[DD-PBE0 on HSE06 geometries] zinc-blende GaAs in F-43m, Ga on As's site next to interstitial H, charge 0, spin 1/2, about Cs symmetry, nucleus: As with 4 Ga at 2.44 to 2.47 Å, 3.95 Å from the atom with the most spin, mean of 2 alike (remark: the isotropic part lacks core polarization): ⁷⁵As isotropic hfcc = 25.6 MHz, ⁷⁵As anisotropic HFCC (A∥ − A_iso)/2 = 13.9 MHz